DFT results

Formula; Space group; Theory; Result
Ca2Ta2O7; Fd-3m; r2SCAN; "root-mean-square displacement of Ca along one axis at 298 K 0.100 Å; root-mean-square displacement of Ta along one axis at 298 K 0.063 Å; root-mean-square displacement of O along one axis at 298 K 0.079 Å"
AgSrF4; #140; r2SCAN; "root-mean-square displacement of Ag along one axis at 298 K 0.098 Å; root-mean-square displacement of Sr along one axis at 298 K 0.091 Å; root-mean-square displacement of F along one axis at 298 K 0.125 Å"
Cu2HgSnTe3S; Cm; r2SCAN+rVV10; "root-mean-square displacement of Cu along one axis at 298 K 0.143 Å; root-mean-square displacement of Hg along one axis at 298 K 0.159 Å; root-mean-square displacement of Sn along one axis at 298 K 0.114 Å; root-mean-square displacement of Te along one axis at 298 K 0.117 Å; root-mean-square displacement of S along one axis at 298 K 0.117 Å"
CaBa4Se5; #166; r2SCAN+rVV10; "root-mean-square displacement of Ba along one axis at 298 K 0.099 Å; root-mean-square displacement of Ca along one axis at 298 K 0.108 Å; root-mean-square displacement of Se along one axis at 298 K 0.102 Å"
CuZn2AlS4; I-42m; r2SCAN; "root-mean-square displacement of Cu along one axis at 298 K 0.119 Å; root-mean-square displacement of Zn along one axis at 298 K 0.101 Å; root-mean-square displacement of Al along one axis at 298 K 0.087 Å; root-mean-square displacement of S along one axis at 298 K 0.088 Å"
Ga2CaSrN2; #99; r2SCAN; "root-mean-square displacement of Sr along one axis at 298 K 0.078 Å; root-mean-square displacement of Ca along one axis at 298 K 0.091 Å; root-mean-square displacement of Ga along one axis at 298 K 0.105 Å; root-mean-square displacement of N along one axis at 298 K 0.090 Å"
Cr4SiSe8; #216; r2SCAN; "root-mean-square displacement of Cr along one axis at 298 K 0.089 Å; root-mean-square displacement of Si along one axis at 298 K 0.083 Å; root-mean-square displacement of Se along one axis at 298 K 0.089 Å"
AlIrRuHf; #216; r2SCAN; "root-mean-square displacement of Hf along one axis at 298 K 0.051 Å; root-mean-square displacement of Ru along one axis at 298 K 0.052 Å; root-mean-square displacement of Ir along one axis at 298 K 0.051 Å; root-mean-square displacement of Al along one axis at 298 K 0.067 Å"
Ag3As2O8; #14; r2SCAN; "root-mean-square displacement of Ag along one axis at 298 K 0.117 Å; root-mean-square displacement of As along one axis at 298 K 0.095 Å; root-mean-square displacement of O along one axis at 298 K 0.121 Å"
Hf3Ba2S8; #12; r2SCAN+rVV10; "root-mean-square displacement of Ba along one axis at 298 K 0.114 Å; root-mean-square displacement of Hf along one axis at 298 K 0.101 Å; root-mean-square displacement of S along one axis at 298 K 0.111 Å"
GaIrFeHf; #216; r2SCAN; "root-mean-square displacement of Hf along one axis at 298 K 0.055 Å; root-mean-square displacement of Fe along one axis at 298 K 0.065 Å; root-mean-square displacement of Ir along one axis at 298 K 0.056 Å; root-mean-square displacement of Ga along one axis at 298 K 0.068 Å"
NiRb2O2; #139; r2SCAN+U; "root-mean-square displacement of Rb along one axis at 298 K 0.140 Å; root-mean-square displacement of Ni along one axis at 298 K 0.128 Å; root-mean-square displacement of O along one axis at 298 K 0.149 Å"
CdSiN2; #33; r2SCAN; "root-mean-square displacement of Cd along one axis at 298 K 0.074 Å; root-mean-square displacement of Si along one axis at 298 K 0.054 Å; root-mean-square displacement of N along one axis at 298 K 0.066 Å"
BiBa2F8; #44; r2SCAN; "root-mean-square displacement of Ba along one axis at 298 K 0.101 Å; root-mean-square displacement of Bi along one axis at 298 K 0.120 Å; root-mean-square displacement of F along one axis at 298 K 0.141 Å"
BiCrTiO6; P42nm; r2SCAN+U; "root-mean-square displacement of Bi along one axis at 298 K 0.058 Å; root-mean-square displacement of Cr along one axis at 298 K 0.056 Å; root-mean-square displacement of Ti along one axis at 298 K 0.066 Å; root-mean-square displacement of O along one axis at 298 K 0.075 Å"
Ta3S4; P63/m; r2SCAN; "root-mean-square displacement of Ta along one axis at 298 K 0.064 Å; root-mean-square displacement of S along one axis at 298 K 0.071 Å"